Compound; Case; Theory; Remark; Trap depth Ec − Et (+1/0) [eV]; Trap depth Ec − Et (0/-1) [eV]; Trap level Et − Ev (+1/-1) [eV]; Trap level Et − Ev (+1/0) [eV]; Trap level Et − Ev (0/-1) [eV]
nitrogen substituting for oxygen in amorphous InGaZnO4 generated with a cooling rate of 270 K/ps; at an O site originally bonded to Ga at 1.82 Å, In at 2.14 Å, In at 2.32 Å; HSE06 (relaxed in HSE06); "a learned potential made the glass; not checked against measurements, and a related check on crystals missed; one site in one model"; 0.26; 1.00; 1.88; 2.25; 1.51